Simulation summary

[r2SCAN+rVV10] KLiDy2Mo4O16 (space group C2/c), (001) surface (remark: 4f levels left out): semilocal electron affinity χ = E_vac − E_C = 3.00 eV, IE (semilocal DFT) = 6.54 eV
[r2SCAN+rVV10] monoclinic S2TeZn3(010) slab (space group No. 9): semilocal electron affinity χ = E_vac − E_C = 3.73 eV, IE (semilocal DFT) = 5.80 eV